DFT results

When LaGa$_2$Al$_6$ in P4/mmm, No. 123 is calculated with r2SCAN, the field gradient Vzz (La) is 6.03 ×10²¹ V/m², the field gradient's asymmetry (La) is 0.00, the quadrupole coupling size (La) is 30.0 MHz, the highest NQR line (La) is 6.44 MHz, the field gradient Vzz (Ga) is 2.01 ×10²¹ V/m² and the field gradient's asymmetry (Ga) is 0.00.

We ran r2SCAN on MgAgAl$_2$ in Cmcm, No. 63 and found that its field gradient Vzz (Al) is -0.67 ×10²¹ V/m², its field gradient's asymmetry (Al) is 0.22, its quadrupole coupling size (Al) is 2.36 MHz and its highest NQR line (Al) is 0.702 MHz.